First-principles data

Within r²SCAN, Fe4 Nb5 Pd1 [C2/m] is found to have a largest atomic moment of 2.57 μB, a magnetisation of 0.00 T, a size of the spin polarisation at Fermi level of 0.00 % and a lead of parallel spins over the best other order of -22 meV per magnetic atom.